Simulation summary

Calculations on cadmium telluride (CdTe) (sheared by +3% between the [110] and [001] axes) with MS2 yield a calculated lowest direct bandgap of 0.939 eV. When unstrained CdTe (sphalerite, F-43m) is measured, the band gap is 1.5 eV (at Γ).
With HSE06@PBE, we obtain for Zn4WO7 (F-43m) (+1% biaxial strain in the (111) plane) a calculated lowest direct bandgap of 4.707 eV.
With DFT (PBE), we obtain for Ba2TiSnO6 (P4/mmm) a modulus of rigidity (Hill average) of 95.77 GPa, a Young's modulus E in the Hill approximation of 235.9 GPa, an elastic stiffness constant C11 of 259.0 GPa, an elastic stiffness constant C12 of 88.53 GPa and an elastic stiffness constant C13 of 89.85 GPa.
Calculations on Cu2NiCoTi4 (P4mm) ((110)-plane biaxial strain: +1.2%) with DFT (PBE) yield a lattice parameter a of 3.086 Å, a length of lattice vector c of 11.93 Å, a crystallographic density Dx of 6.376 g cm⁻³, a ⟨dNN⟩ of 2.547 Å, a shortest center-to-vertex distance in the Ni coordination polyhedron of 2.518 Å and a d_max from Ni to its first coordination shell of 3.086 Å.
With DFT (r2SCAN), we obtain for TaZrSe2 (P-6m2) an average volume per atom of 21.8 Å3/atom.
Calculations on Au2LiNaGe2 (Imm2) with PET-OMat-S (machine-learned potential) yield an average volume per atom of 19.6 Å3/atom.
With DFT (PBE), we obtain for SiCu3 (Pm-3m) (remark: without LO-TO splitting) a highest Γ-point phonon frequency of 260 cm-1.
With PET-OMat-S (machine-learned potential), we obtain for tungsten phosphide (WP) (P-6m2) an incompressibility of 231 GPa.
With DFT (PBE), we obtain for a 2D slab of ordered As2S1.5Se1.5 an ionization potential (IP) of 5.52 eV.
With DFT (PBE), we obtain for a sheet of WMoO6 a calculated VBM–CBM gap of 1.12 eV.
With DFT (PBE), we obtain for a sheet of TaS2 (-0.8% biaxial strain in its plane) a lowest optical phonon frequency at Γ (imaginary shown as negative) of 221.6 cm-1.
Calculations on ZnNiLa2S6 (R-3) with DFT (PBEsol) yield an electronic density of states at the Fermi level N(EF) of 0.429 states/eV per atom.
Calculations on Ba2TiMnO6 (P4/mmm) with PET-OMat-S (machine-learned potential) (remark: not the ground state) yield a modulus of rigidity (Hill average) of 93.87 GPa, a Young's modulus E in the Hill approximation of 229.0 GPa, an elastic stiffness constant C11 of 227.4 GPa, an elastic stiffness constant C12 of 87.15 GPa, an elastic stiffness constant C13 of 85.69 GPa and an elastic stiffness constant C33 of 256.9 GPa.
With DFT (PBE), we obtain for Ga2NP (R3m) (12 GPa) a DOS near EF (about ±0.2 eV) of 0.071 states/eV per atom.
Calculations on Al3P2As (P3m1) with r2SCAN+D3(BJ) yield an incompressibility of 88 GPa.
With DFT (PBE), we obtain for rock salt mercury telluride (Fm-3m) a heat of formation of -0.22 eV atom⁻¹. In experiments on HgTe (F-43m), the formation enthalpy is -33.89 kJ/mol, or -0.1756 eV/atom.
Calculations on WNb (Cmmm) with DFT (r2SCAN) yield a heat of formation of -0.04 eV atom⁻¹.
With DFT (r2SCAN), we obtain for Pd2SrAs2 (I4/mmm) a DOS near EF (about ±0.2 eV) of 0.380 states/eV per atom.
With r2SCAN+rVV10, we obtain for Ga3B3N5As (P3m1) (1 GPa) an average volume per atom of 10.0 Å3/atom.
Calculations on Pd2BaPSb (P4mm) with SCAN yield an average volume per atom of 23.3 Å3/atom.
With DFT (PBE), we obtain for ZrSi4C4Sn (Imm2) an average volume per atom of 13.3 Å3/atom.
With DFT (PBEsol), we obtain for Sr2SnO4 (I4/mmm) (on the lattice of Sr2TiO4) a lowest optical phonon frequency at Γ (imaginary shown as negative) of 119.5 cm-1.
Calculations on willemite-II silicon nitride with PET-OMat-S (machine-learned potential) yield a total-energy difference E − E_P63/m of 95.34 meV per atom.
With SevenNet-0+D3(BJ) (machine-learned potential), we obtain for ordered In2S1.5Se1.5 (P2/m) (remark: without LO-TO splitting) a highest Γ-point phonon frequency of 259 cm-1.